Br1 Pt1 Th1 (P4/nmm, No. 129) was studied in r2SCAN+rVV10, where its total magnetic moment per atom equals 0.00 μB/atom.

Fe4 K13 O17 (P$\bar{1}$, No. 2) was studied in r2SCAN+U, where its formation energy per atom equals -1.45 eV atom⁻¹.